DFT results

| Compound | Space group | Theory | Calculated smallest direct gap [eV] |
|---|---|---|---|
| InHSe | P$\bar{1}$, No. 2 | HSE06+D3(BJ) | 2.259 |